Computed values

LaNi2Ir3 [P6/mmm, No. 191], (30-31) surface plane, no spin by DFT-PBEsol -> E_surf 2.3 J/m2